{"formula": "gaseous TaF4(NHMe)", "case": "name: tetrafluoro(methylamido)tantalum", "xc": "PBE0-D3(BJ)//ωB97X-D3(BJ)", "remark": "not checked against measurements", "ionization energy without geometry relaxation [eV]": 10.26, "adiabatic IE [eV]": 9.18, "vertical first electron affinity [eV]": 0.39, "EA (adiabatic) [eV]": 0.69, "vertical photodetachment energy of the anion [eV]": 1.40}
{"formula": "wurtzite ZnO", "sg": "P63mc", "case": "hafnium atom occupying a zinc lattice site, direction-averaged, defect charge +2, carrier-phonon scattering not included", "xc": "PBEsol (partly with r2SCAN force constants) + T-matrix and Boltzmann transport", "remark": "the same calculation in r2SCAN missed its lab check on dopants that give free carriers; the defect's scattering is probably a little low; the change in the bonds probably reaches beyond the atoms calculated", "threshold defect concentration (10% decrease in lattice thermal conductivity κ_lat, 300 K) [cm^-3]": 7e+18, "threshold defect concentration (50% decrease in lattice thermal conductivity κ_lat, 300 K) [cm^-3]": 1.2e+20}
{"formula": "W(110) (clean surface)", "case": "(diethylamino)trimethylsilane adsorbed, slab cell with a surface area of 1.13 nm²", "xc": "RPBE//r2SCAN+rVV10", "remark": "not checked against measurements", "non-dissociative adsorption energy (negative if bound) [eV]": 1.02}
{"formula": "otherwise H-covered Si(110)", "case": "reaction SiHCl(g) → SiHCl* (addition to dangling bonds; the Si atom bridges the two sites) at two bonded surface atoms (bare Si and bare Si), 1.25 nm² cell", "xc": "RPBE//r2SCAN+rVV10", "remark": "not checked against measurements", "reaction energy ΔE, separated reactants → product [eV]": -2.21}
{"formula": "gallium zinc oxide (amorphous, 1 Ga per 2 Zn)", "case": "O atom (neighbours Ga at 1.82 Å (which has 4 O), Zn at 2.00 Å (4 O), Zn at 2.09 Å (5 O), Ga at 2.14 Å (5 O); 3.15 Å from the defect) at an O vacancy holding two H (charge 0; as two H on metals; the missing O was bonded to 2 Ga and 1 Zn; nearest metals Ga at 1.8 Å, Zn at 2.0 Å, Zn at 2.5 Å, Zn at 2.6 Å and Zn at 3.5 Å)", "xc": "HSE06 on r2SCAN geometries", "remark": "such values missed their lab check; a learned potential made the glass; includes a lasting rearrangement of the glass", "C_Q(¹⁷O) [MHz]": -3.13, "electric field gradient asymmetry parameter": 0.22}
{"formula": "gas-phase dissociation Mo(NtBu)H → MoH + NtBu", "xc": "ωB97M-V//ωB97X-D3(BJ)", "remark": "not checked against measurements; unsure, as CCSD(T) disagrees", "bond strength (BDE, 0 K) [eV]": 3.98}
{"formula": "beta-SiC", "xc": "HSE06 (partly with r2SCAN force constants) + Boltzmann transport (3- and 4-phonon and isotope scattering)", "remark": "only informally compared with measurements", "lattice thermal conductivity at 300 K with a boundary scattering length of 20 nm [W m-1 K-1]": 39.0, "lattice thermal conductivity at 300 K with a boundary scattering length of 100 nm [W m-1 K-1]": 120, "lattice thermal conductivity at 300 K with a boundary scattering length of 1000 nm [W m-1 K-1]": 304}
{"formula": "polar orthorhombic (Pca21) HfO2 with Al on 6.25% of the cation sites and compensating vacancies on 1.56% of the O sites", "case": "(001) film at -3% biaxial strain, one quasi-random Hf30Al2O63 cell, uniform polarization reversal with oxygen crossing the cation planes, through Pbcm", "xc": "PBEsol", "remark": "not checked against measurements", "energy of the switched state referenced to the as-built state, dopants staying on the same sites [meV per formula unit]": 15.9, "switched charge density along c divided by two (Ps) [μC cm⁻²]": 66.5}